DFT results

When Sc2SSe2 (Immm) (+1.5% biaxial strain in the (001) plane) is calculated with r2SCAN0, the calculated minimum direct band gap is 3.014 eV.

When HgZn₄Se₂Te₃ (R3m) is calculated with RS-DDH+SOC, the calculated minimum direct band gap is 0.732 eV.

We ran LMBJ on TlO (I4/mmm) (on the lattice of InO) and found that its calculated minimum direct band gap is 0.306 eV.

When ScGaSe2O6F2 (Pm) (on the lattice of LuScSe2O6F2) is calculated with HSE06 hybrid DFT, the calculated minimum direct band gap is 4.611 eV.

When ZnCd₂STe₂ (C222) is calculated with DFT-LDA (remark: doubtful: the gap is so narrow that the bands may be crossed or inverted), the calculated minimum direct band gap is 0.300 eV.

We ran DD-RSH-CAM on CaMg₅Se₆ (C2/m) (at 8 GPa) and found that its calculated minimum direct band gap is 4.119 eV.

We ran HSE06 hybrid DFT on MgCd3SSe3 (R3m) (+1% biaxial strain in the (0001) plane) and found that its calculated minimum direct band gap is 1.843 eV, its strain energy Es is 1.549 meV per atom and its average in-plane normal stress (+ tensile, − compressive) is 0.898 GPa.

When ZnCd₃STe₃ (P3m1) is calculated with r2SCAN meta-GGA, the calculated minimum direct band gap is 0.470 eV.

When ordered In₀.₄Al₀.₆As (I4̄m2) (at 1 GPa) is calculated with HSE06 hybrid DFT, the calculated minimum direct band gap is 1.785 eV.

We ran HISS on Cd₂Mg₂STe₃ (P3m1) and found that its calculated minimum direct band gap is 2.275 eV.

We ran TASK on LiSrSb (P6̄m2) and found that its calculated minimum direct band gap is 2.272 eV.

We ran HSE06 hybrid DFT on GeBiF₅ (C2/c) and found that its calculated minimum direct band gap is 4.049 eV.